Calculated properties

Calculations on C1 Hf1 In1 Sc2 (P4/mmm, no. 123) with r2SCAN+rVV10 yield a density of states within about 0.2 eV of the Fermi level of 0.391 states/eV per atom.
Calculations on B4 Ti1 V1 (P6/mmm, no. 191) ((1+1) SL) with PBEsol (remark: doubtful: two programs disagree under PBEsol) yield a resistivity from phonons at 300 K (in the basal plane) of 7.130 μΩ cm and a resistivity from phonons at 300 K (along c) of 8.164 μΩ cm.
With PBEsol+DMFT, we obtain for Co2 Mn1 Pd1 (P4mm, no. 99) (at 3 GPa) a largest lasting moment of a d shell in the paramagnet of 3.721 μB and a largest instantaneous moment of a d shell of 3.847 μB.
With HSE06, we obtain for Ba1 Co1 Ge2 Rh1 (I-4m2, no. 119) (remark: doubtful: it includes the strain energy of another functional's geometry) an energy of formation of -0.5 eV per atom.
With MACE-MPA-0 (machine-learned potential), we obtain for Al1 Cu1 Ni1 Ti1 (F-43m, no. 216) (biaxial ε_∥ = +0.5%, (001) plane) an energy relative to the unstrained cell of 0.281 meV/atom and a mean in-plane stress, positive in tension of 0.689 GPa.
With PET-MAD-S 1.6 (machine-learned potential), we obtain for Al1 Ga1 N2 Ti4 (P-6m2, no. 187) an energy of formation of -1.3 eV per atom.
With r2SCAN, we obtain for As2 Ga1 In1 (Cm, no. 8) (biaxial ε_∥ = +0.75%, (001) plane) a lattice constant a of 15.54 Å, a lattice constant b of 4.178 Å, a lattice constant c of 7.191 Å, a density of 5.385 g/cm³, a mean distance to the nearest neighbour of 2.513 Å and a shortest distance from In to its first shell of neighbours of 2.606 Å.
With r2SCAN+rVV10, we obtain for Cd1 O6 Pt1 Sn2 (Cmmm, no. 65) (at 1.5 GPa) a density of states within about 0.2 eV of the Fermi level of 0.062 states/eV per atom.